Simulation summary

Within GGA-PBEsol, rhombohedral Cd2 S3 Se1 Zn2 (R3m) is found to have a hole conductivity effective mass (directional harmonic mean) of 0.289 m0, a Voigt–Reuss–Hill shear modulus of 22.70 GPa, a modulus of elasticity (Hill average) of 61.02 GPa, an elastic stiffness coefficient c<sub>11</sub> of 99.35 GPa and an elastic stiffness coefficient c<sub>12</sub> of 47.62 GPa.